Ti6C3N2 (C2/m, no. 12) by SG4 → density of states N(E) averaged over approximately EF ± 0.4 eV 0.356 states/eV per atom
Sc6TeSe (Amm2, no. 38) by TM → density of states N(E) averaged over approximately EF ± 0.4 eV 1.049 states/eV per atom
Nb7BaO9 (P4/mmm, no. 123), point defect Cd_Nb (site 1 of 3), 1 in 14 by HSE (remark: doubtful) → density of states N(E) averaged over approximately EF ± 0.4 eV 0.156 states/eV per atom
AlRu4Nb2Ti (R-3m, no. 166), point defect Ru_Al⁰, 32-atom cell by optB88-vdW → density of states N(E) averaged over approximately EF ± 0.4 eV 0.540 states/eV per atom
Sc6BiO12 (R-3), neutral Bi interstitial, 38-atom cell by rev-vdW-DF2 (remark: doubtful: the average over energy may be far from the value at the Fermi level itself, and can even change the other way) → density of states N(E) averaged over approximately EF ± 0.4 eV 0.074 states/eV per atom
Sc4SiSe3 (I4/mmm, no. 139), point defect V_Si⁰, 32-atom cell by HSE → density of states N(E) averaged over approximately EF ± 0.4 eV 0.392 states/eV per atom
Sc2GeTe (R-3m), Sb substituting for Te, 1 in 7 by r²SCAN+D3(BJ) → density of states N(E) averaged over approximately EF ± 0.4 eV 0.234 states/eV per atom
Al3Fe2Si (Fd-3m, no. 227), point defect Sn_Fe, 1 in 8 by GGA-PBEsol → density of states N(E) averaged over approximately EF ± 0.4 eV 0.512 states/eV per atom